DFT results

| compound | space group | system | theory | density of states within about 0.4 eV of the Fermi energy [states/eV per atom] |
|---|---|---|---|---|
| La8AsSe4S3 | R-3m, #166 | neutral point defect V_S, 32-atom cell | r2SCAN | 0.556 |